DFT results

compound & space group & functional & result \\
\hline
trigonal NiY2 & P3m1, #156 & DFT-r2SCAN & volumetric mass density 5.32 g/cm^3; energy above the lowest-energy combination of other phases 57 meV per atom; cohesive energy of the solid 4.50 eV atom⁻¹; density of states at the Fermi level 1.16 per eV per atom \\
tetragonal BiMgLa & P4/nmm, #129 & r2SCAN+rVV10 & volumetric mass density 6.75 g/cm^3; cohesive energy of the solid 3.53 eV atom⁻¹; density of states at the Fermi level 0.483 per eV per atom \\
trigonal Ti3Ag4S8 & P3m1, #156 & r2SCAN+rVV10 & volumetric mass density 4.62 g/cm^3; energy above the lowest-energy combination of other phases 110 meV per atom; cohesive energy of the solid 4.31 eV atom⁻¹ \\
monoclinic Th2Y8Ca2C15 & P2/m, #10 & DFT-PBEsol & volumetric mass density 5.51 g/cm^3; energy above the lowest-energy combination of other phases 44 meV per atom; density of states at the Fermi level 0.40 per eV per atom \\